Calculated properties

Within PBEsol+DMFT at 600 K, Ta3Mn8Al5 (I4/mmm) (double counting: following, kelvin: 600) is found to have a magnetic-ion share of the DMFT DOS at the gap edge where that share is smaller (0 if gapless or if a wide band sets the gap) of 0.0 %. Within PBE, RuBeSi (Fdd2) is found to have a bulk modulus B of 217 GPa. Within r2SCAN+rVV10, SrLuCuTe3 (Cmcm) is found to have a ΔH_f of -1.36 eV per atom. Within r²SCAN, RbZnIn2P3 (P3m1) is found to have a ΔH_f of -0.45 eV per atom.